- Cs2MgZnP2 in P-4m2: PET-OMat-S (machine-learned potential) G_VRH 14.31 GPa, VRH Young's modulus 34.37 GPa, C11 56.46 GPa, C12 6.88 GPa, C13 10.53 GPa, C33 20.40 GPa
- Co2In in P63/mmc: PET-OMat-S (machine-learned potential) (remark: doubtful: the cell is unstable against strain in DFT) G_VRH 23.36 GPa, VRH Young's modulus 66.18 GPa, C11 181.2 GPa, C12 159.6 GPa, C13 54.21 GPa, C33 288.3 GPa
- trigonal FePtPdTe6 in P312: MACE-MPA-0 (machine-learned potential) G_VRH 17.41 GPa, VRH Young's modulus 46.00 GPa, C11 100.7 GPa, C12 45.12 GPa, C13 27.05 GPa, C33 39.31 GPa
- orthorhombic Pd2Ni2Pt4Zn in Imm2: PET-OMat-S (machine-learned potential) G_VRH 66.81 GPa, VRH Young's modulus 179.9 GPa, polycrystalline Poisson's ratio ν (Hill average) 0.347, polycrystalline P-wave velocity 4.332 km/s, polycrystalline transverse sound velocity 2.099 km/s, Debye temperature from elastic constants 289.3 K